Computed values

[WC] InAlN2 (P3m1), +1% strain applied along the [0001] axis: average volume per atom = 13.0 Å^3/atom
[DFT-LDA] In3GaP4 (P-43m): lowest optical phonon frequency at Γ (imaginary shown as negative) = 68.05 cm^-1
[MACE-MPA-0 (machine-learned potential)] PtCu (Cmmm): formation energy per atom = -0.10 eV per atom
[r2SCAN meta-GGA] InNa3O2 (Pmmm): near-Fermi-level density of states (DOS, window half-width ≈ 0.4 eV) = 0.224 states/eV per atom
[r2SCAN meta-GGA] GeSe2 (Fdd2), +2.25% biaxial strain parallel to (001), zero out-of-plane strain: theoretical Eg^dir = 1.809 eV [experiment: unstrained GeSe2 (P21/c): band gap 2.5 eV (crystalline)]
[DFT (PBE)] ZrSiC2 (R3m): average volume per atom = 13.5 Å^3/atom
[GFN1-xTB (tight binding)] InGa3N3Sb (P3m1), -1.5% biaxial strain in the (0001) plane: average volume per atom = 15.2 Å^3/atom
[DFT (PBE)] GaIn2BP4 (Pm) (remark: doubtful: the gap is so narrow that the bands may be inverted): CBM effective mass = 0.13 m₀
[PET-OMAD-S (machine-learned potential)] InBAl2N4 (Pmm2): average volume per atom = 10.5 Å^3/atom
[r2SCAN meta-GGA] Heusler VMn2Al (Fm-3m) (remark: doubtful): near-Fermi-level density of states (DOS, window half-width ≈ 0.2 eV) = 0.398 states/eV per atom, ⟨vF⟩ = 4.431 10⁵ m/s, spin polarisation near the Fermi level = 17.48 %, GH = 82.07 GPa, Hill-averaged Young's modulus = 195.6 GPa, elastic stiffness constant C11 = 170.2 GPa
[rev-vdW-DF2] Ag2HfWS6 (R3) (remark: doubtful: the gap is so narrow that the bands may be inverted): CBM effective mass = 0.51 m₀
[DFT-LDA] Au2BiInO4 (P-3m1): theoretical VBM–CBM gap = 0.16 eV
[PW91] PbSnS2 (P4/mmm), in the PbSnSe2 lattice: bulk elastic modulus = 34 GPa
[DFT (PBE)] NiCu4 (C2/m), +3% biaxial strain in the (001) plane: longest Ni–X distance (X = first-shell neighbor) = 2.656 angstrom, εzz (z normal to the (001) plane) = -3.732 %
[vdW-DF-cx] NiNbS4 (P-6m2), +1.2% (0001) biaxial strain: average volume per atom = 18.1 Å^3/atom
[DFT (PBE)] TiIrO4 (I-4m2), -1% strain applied along the [110] axis: lattice parameter a = 3.855 angstrom, c lattice constant = 9.871 angstrom, density ρ = 6.885 g/cc, ⟨dNN⟩ = 1.976 angstrom, minimum distance from Ir to its nearest neighbors = 1.979 angstrom, longest Ir–X distance (X = first-shell neighbor) = 2.049 angstrom